DFT results

compound	symmetry	case	functional	remark	result
MnGe(P2O7)2	P1	temperature: 300	Boltzmann equation in r2SCAN+U	without scattering by spins	average lattice thermal conductivity at 300 K (r2SCAN+U) 6.29 W/m·K
CdGaSbTe	R3m	-	r²SCAN	-	ion-clamped dielectric constant (r²SCAN) 12.67
BaZrTeO6	P-31c	-	HSE06	-	net spin moment 0.0 μB/atom
V4W3Al	Im-3m	-	r²SCAN	-	crystal density 11.32 g/cm3; decomposition energy (negative if stable) 27 meV atom⁻¹; cohesive energy 5.93 eV per atom; N(E_F) 0.35 per eV per atom
Ta2Se	P4/nmm	-	r2SCAN+rVV10	-	shear modulus G 48 GPa; E-modulus 123 GPa
Be2SnGeP4	I-4	-	r²SCAN	-	formation energy from the elements -0.3 eV per atom
Th5C4	R-3m	-	r²SCAN	the magnetic order is undecided	site magnetic moment (max.) 0.10 μB; saturation magnetisation μ_0M_s 0.04 T; absolute value of the spin polarization at E_F 37 %
BiSc2O2 (103) surface	I4/mmm	-	r2SCAN+rVV10	-	work function φ 3.8 eV
ordered Ga0.5Al0.5P	P-4m2	-	Boltzmann equation in r2SCAN	-	off-diagonal share of the lattice thermal conductivity at 300 K from r2SCAN Boltzmann transport 0.10 %; highest-to-lowest directional ratio of lattice thermal conductivity κ_l at 300 K obtained by solving the BTE with r2SCAN force constants 1.32; smallest principal value of the lattice thermal conductivity tensor at 300 K from the Boltzmann transport equation with r²SCAN 43.36 W/m·K; mean relative phonon linewidth at 300 K (BTE, r2SCAN) 0.44 %; average κ_L (r2SCAN, 300 K) 52.6 W/m·K
MgAgGa	Immm	-	r²SCAN	-	atomic volume 18 Å³/atom
Fe2Al	P-3m1	-	r2SCAN+DMFT at 600 K with a fixed double counting	-	change in resistivity ρ on lowering the assumed scattering rate from Γ to Γ/10 9 %; paramagnetic PF (DMFT, 600 K) 0.1 μW/(cm K²); paramagnetic DMFT electronic thermal conductivity at 600 K 12.9 W/m·K
Ta2Te3	C2/m	-	vdW-DF3-opt2	-	crystal density 9.49 g/cm3; decomposition energy (negative if stable) -9 meV atom⁻¹; N(E_F) 0.47 per eV per atom